Simulation summary

## SeO3 [R-3c]
r²SCAN+rVV10 results
density: 5.61 g/cm^3
energy relative to the most stable decomposition products: 303 meV atom⁻¹
crystal binding energy relative to isolated atoms: 3.09 eV per atom
expt.: SeO3 (tetragonal, P-421c): density 3.44 g/cm³ (298 K)